DFT results

Compound	Case	Functional	Remark	WF [eV]
Hf3SnSe4Te4	sheet	LDA	doubtful	5.2
NbSe2	sheet	optB88-vdW	-	5.7